r²SCAN+D3(BJ) predicts that the (10-11) surface of Li4BaBi2 in R-3m (12.4 Å film) has a surface formation energy of 0.56 J/m^2.
WC predicts that HfTiSi in P4/nmm has a near-Fermi-level density of states (DOS, window half-width ≈ 0.2 eV) of 0.821 states/eV per atom.
DFT-r2SCAN predicts that a mercury-on-cadmium substitution (Hg_Cd) in Cu₂CdO₄ in I4₁/a (1 of 4 replaced) has a length of lattice vector a of 5.676 Å, a lattice constant c of 9.357 Å, an average distance from the dopant site to its 8 nearest neighbors of 2.451 Å and a relative change in volume per atom of 0.990 %.
SevenNet-0 (machine-learned potential) predicts that a titanium-on-europium substitution (Ti_Eu) in EuBi₂O₄Br in P4/mmm (1 of 4 replaced) has a substitutional energy of -0.32 eV.
HSE06+D3(BJ) gives a sheet of HfSeHBr in R3m (3 layers) (remark: doubtful) an ionisation energy of 6.62 eV.
DFT-PBEsol gives the (110) surface of Ba2MgSO6 in Fm-3m (5.5 Å film) a calculated lowest direct band-gap energy E_dir of 1.445 eV.
DFT-r2SCAN predicts that La₅ZnPb₃ in P6₃/mcm has a length of lattice vector a of 9.824 Å and a lattice constant c of 6.980 Å.
DFT-PBEsol gives the (101) face of AgCu₅Zn₄ in P4/mmm (t_film = 5.7 Å) a work function Φ of 4.33 eV.
rVV10 gives Co₂TeO₃Cl₂ in P2₁/m (remark: doubtful: it relaxed to a cell whose proportions differ from the given one's by over 8%) a highest spin moment of any atom of 2.488 μB.
HISS+SOC gives an atomically thin sheet of Ga₃TeSeS in Cm (2 monolayers) a calculated lowest direct band-gap energy E_dir of 2.171 eV and a hole eff. mass (directional harmonic avg.) of 0.234 m₀.
GAM gives the (11-20) face of potassium hexafluorophosphate in R-3 (t_film = 14.6 Å) an ionisation energy of 9.18 eV.
DFT-PBEsol gives GaAlSe₃ in R3c (remark: doubtful: the gap is so narrow that the bands may be inverted) a hole eff. mass (directional harmonic avg.) of 0.453 m₀.
DFT-HSE06 gives Pt₃B₂ in R-3c a near-Fermi-level density of states (DOS, window half-width ≈ 0.2 eV) of 0.105 states/eV per atom.
MACE-MPA-0 (machine-learned potential) gives a rhodium-on-tungsten substitution (Rh_W) in WAl₅ in P6₃22 (1 of 8 replaced) a substitutional energy of -0.90 eV.
DFT-HSE06 predicts that a molybdenum-on-tantalum substitution (Mo_Ta) in monoclinic indium orthotantalate (1 of 4 replaced) has a calculated maximum gap around the Fermi energy of 2.384 eV, a calculated ε(lowest unoccupied) − ε(highest occupied) of 1.732 eV and a net spin magnetic moment per cell of 1 μB.
DFT-HSE06 gives the (100) surface of MoIr2Co in I4/mmm (5.7 Å film) (remark: doubtful: it includes the strain energy of another functional's geometry) a surface formation energy of 3.32 J/m^2.
DFT (LDA) gives a neutral germanium vacancy (V_Ge) in Ni₅Ge₂ in Cccm (28-atom host supercell) a near-Fermi-level density of states (DOS, window half-width ≈ 0.4 eV) of 0.848 states/eV per atom.
Experiment gives bulk CuBiS2 (Pnma) a band gap of 1.65 eV. DFT-r2SCAN gives the (11-20) face of CuBiS₂ in R-3m (t_film = 8.3 Å) a calculated lowest direct band-gap energy E_dir of 1.791 eV.
SCAN+rVV10 gives the (010) face of CdHgZnSe₃ in Cm (t_film = 4.2 Å) a conduction band minimum below the vacuum level of 3.88 eV.
AM05 predicts that an aluminum-on-chromium substitution (Al_Cr) in AlB2-type chromium diboride (25% Al doping) has a near-Fermi-level density of states (DOS, window half-width ≈ 0.4 eV) of 0.528 states/eV per atom, an electron spin polarization in an energy window around E_F of 27.79 %, a net spin magnetic moment per cell of 3.332 μB and a highest spin moment of any atom of 1.156 μB.
DFT-HSE06 gives a neutral chromium vacancy (V_Cr) (site 2 of 2) in Cr₃Mn₃O₈ in C2/m (relative to the pure elements, supercell of 28 atoms) (remark: not the ground state) a formation energy E_f of 7.08 eV.
DFT-HSE06 gives Ba2HgP2 in Cmc21 a calculated E_g of 0.97 eV.
DFT (LDA) predicts that LiRuO₃ in Pnma has a near-Fermi-level density of states (DOS, window half-width ≈ 0.4 eV) of 0.653 states/eV per atom.
DFT-PBEsol gives a zinc-on-aluminum substitution (Zn_Al) in Mg₂RhAl₄Ge₂ in C2/m (1 of 16 replaced) a near-Fermi-level density of states (DOS, window half-width ≈ 0.4 eV) of 0.220 states/eV per atom.
HISS predicts that a (110) film of Zr2PdAl (about 11 Å thick) has a calculated E_g of 0.00 eV.
vdW-DF3-opt1 gives a thallium-on-aluminum substitution (Tl_Al) in Ti₃AlC in R-3m (1 of 7 replaced) a near-Fermi-level density of states (DOS, window half-width ≈ 0.4 eV) of 0.706 states/eV per atom.
BEEF-vdW predicts that AuBiAs in P2₁3 has a near-Fermi-level density of states (DOS, window half-width ≈ 0.4 eV) of 0.446 states/eV per atom.
SCAN+rVV10 gives the (001) face of calcium metagermanate perovskite in Pnma (t_film = 10.5 Å) a conduction band minimum below the vacuum level of 4.41 eV.
DFT-PBEsol gives a titanium-on-silver substitution (Ti_Ag) in silver aluminum disulfide in P3m1 (1 of 9 replaced) a substitutional energy of 0.33 eV.
DFT-r2SCAN gives a neutral tin-on-antimony antisite defect (Sn_Sb) in La₄SnSb₂ in I-42d (relative to the pure elements, supercell of 28 atoms) a formation energy E_f of 0.94 eV.
r²SCAN+rVV10 gives Ba₂BiNbO₆ in C2/m an electron band mass of 0.53 m₀.
evGW0@PBEsol gives a neutral indium-on-scandium antisite defect (In_Sc) in Y₃Sc₂InN₆ in P2/m (24-atom host supercell) a calculated maximum gap around the Fermi energy of 1.494 eV and a calculated ε(lowest unoccupied) − ε(highest occupied) of 1.494 eV.